Calculated properties

- Cd1 Hg2 Te5 Zn2 (space group Imm2): GGA-PBE ΔH_f -0.3 eV per atom
- Cd3SeTe2 (space group C2), neutral Se vacancy, 24-atom cell, from the pure elements: PET-OMAD-S (machine-learned potential) defect formation energy 2.0 eV